Simulation summary

transition-state theory on r2SCAN+rVV10 gives the reaction [C7H5O2]* + Hf(NMe2)4 → NMe2* + [C7H5O2]Hf(NMe2)3* (Hf(NMe2)4 = tetrakis(dimethylamido)hafnium) at a full inhibitor layer of benzoic acid (bound by PhCOOH + OH* → C7H5O2* + H2O; 5.0 per nm²) on amorphous HfO2 with 6.7 OH per nm² (1.19 nm² cell, gas at 10 Pa) (remark: not checked against measurements; from a constrained structure, not a true saddle; one patch of a glass that a learned potential made; with estimated vibrations) a log10 of the prefactor of the reaction from the adsorbed state in s⁻¹ (250 °C) of 7.5 and a log10 of the rate constant of the reaction from the adsorbed state in s⁻¹ (250 °C) of -55.2.